Computed values

ZrO2 (Pca2₁), (011) epitaxial film, in-plane biaxial strain -1% by r²SCAN (remark: not checked against measurements) => computed VBM–CBM gap 4.43 eV
w-AlN:Y with Y at 8.33% of cation sites, (0001) film, +1% epitaxial strain, one Al44Y4N48 SQS supercell by r2SCAN+rVV10 (remark: this method missed its lab check) => εxx^∞ (x ⊥ c) 4.48, ε∞,∥ 4.63
adsorbate-free W(110), reaction MoCl4* → MoCl3* + Cl* (further dissociation; following MoCl5 → MoCl4* + Cl*; the grafted Mo is bonded to four W of the surface), cell cross-section 1.13 nm² parallel to the surface by transition-state theory on rev-vdW-DF2//r2SCAN+rVV10 (remark: not checked against measurements) => log10 k (k in s⁻¹) at 100 °C 11.6, log10 k (k in s⁻¹) at 200 °C 11.8, log10 k (k in s⁻¹) at 300 °C 11.9, log10 k (k in s⁻¹) at 400 °C 12.0
silicon (Si), Mn(Si) center, total magnetization (μB): 2 for q = +1, 3 for q = 0 by r²SCAN (remark: may be a broken-symmetry spin state; other motions may carry the capture; such barriers missed their lab check, and real ones can be far lower) => non-radiative electron-capture barrier by Marcus theory, starting from charge state +1 1.32 eV
In2O3 (Ia-3) with Zr on 3.12% of the In sites (9.5×10²⁰ cm⁻³), periodic array of neutral dopants, site beside 6 O, at the undoped r2SCAN lattice, site symmetry 2, no spin-orbit coupling by TASK on r2SCAN geometries (remark: not checked against measurements; another form is close in energy, and other methods may prefer it) => EF − EC (rigid-band approximation, undoped host at the same electron concentration) 1.110 eV, DOS at the Fermi level in the rigid-band approximation (undoped host, same electron density) 1.6e+21 per eV per cm³
otherwise H-covered 4H-SiC(0001) with bilayer steps, reaction SiH3* + H* → SiH2* + H2(g) (elimination from an adsorbed fragment; the group's H leaves with the other site's H, and its Si atom bonds to that site) at two neighbouring atoms of a step's edge (C-SiH3 and C-H), 2.62 nm² cell by rev-vdW-DF2//r2SCAN+rVV10 (remark: not checked against measurements) => Ea (relative to the path's starting point) 3.29 eV, ΔE‡_rev (adsorbed products) 1.05 eV
clean ruthenium (0001) surface, H2O adsorbed on a full inhibitor layer of butylphosphonic acid (bound by BuPO3H2 → PC4H10O3* + ½ H2; 5.7 per nm²), in-plane cell area 1.57 nm², pressure of the gas 10 Pa by transition-state theory on optB88-vdW//r2SCAN+rVV10 (remark: r2SCAN+rVV10 missed its lab check on layers' densities and losses; includes a rearrangement of the surface) => log₁₀ of the equilibrium fractional surface coverage of the undissociated molecule at 250 °C, reactions excluded -8.1
reaction Al(CH3)2(Cp)* → Al(CH3)2* + (Cp)* on Al/Rh-terminated RhAl(110) by harmonic transition-state theory on r2SCAN+rVV10//rev-vdW-DF2 (remark: the same calculation in rev-vdW-DF2 missed its lab check on barriers; only an estimate, as no saddle converged) => log10 of the forward rate constant in s⁻¹ at 200 °C 9.3, log10 of the forward rate constant in s⁻¹ at 300 °C 10.1, log10 of the forward rate constant in s⁻¹ at 400 °C 10.7, common logarithm of the rate constant of the back reaction in s⁻¹ per site, at 300 °C and unit coverages 9.9, reactive sticking coefficient at 300 °C (log10) 0.0
N(CH3)2 adsorbed on N-terminated ε-TaN(10-11) by optB88-vdW//rev-vdW-DF2 (remark: the same calculation in rev-vdW-DF2 missed its lab check) => formation energy w.r.t. CH4(g) + NH3(g) + H2(g) -0.08 eV
neutral V atom interacting with a neutral In atom in vacuum, lowest state identified, atoms colliding head-on, vs. initial relative kinetic energy by scalar-relativistic ωB97M-V (remark: not checked against measurements) => minimum internuclear distance at a collision energy of 1000 eV 0.606 Å, minimum internuclear distance at a collision energy of 3000 eV 0.4224 Å
β-silicon nitride, Va(N)–H(i) complex, charge +1, spin 1/2, on the N site with 3 Si at a mean 1.73 Å, about Cs symmetry, nucleus: N with 3 Si at 1.69 to 1.74 Å, 3.16 Å from the atom with the most spin by HSE06 (remark: this charge is never the stable one) => smallest-magnitude principal value of the ¹⁴N hyperfine tensor 21.3 MHz, ¹⁴N A-tensor eigenvalue of intermediate magnitude 21.5 MHz, largest-magnitude principal value of the ¹⁴N hyperfine tensor 33.5 MHz, core-polarization correction to the ¹⁴N Fermi-contact hyperfine coupling -3.56 MHz
bare Cu(111), reaction HfCp(NMe2)3 → C11H22HfN3* + H* (by C-H scission; HfCp(NMe2)3 = (cyclopentadienyl)tris(dimethylamido)hafnium) at a full inhibitor layer of ethanol (bound by EtOH → C2H5O* + ½ H2; 4.7 per nm²), less one molecule per cell,, 1.48 nm² cell by rev-vdW-DF2//r2SCAN+rVV10 (remark: not checked against measurements; the inhibitors move aside, over an unknown barrier) => transition-state energy referenced to the reactants at infinite separation 0.63 eV, activation energy Ea referenced to the adsorbed state 1.33 eV, change in transition-state energy due to the inhibitor (inhibited − uninhibited, most favorable site on each) 0.97 eV, reaction energy with the products still adsorbed, referenced to the separated reactants 0.44 eV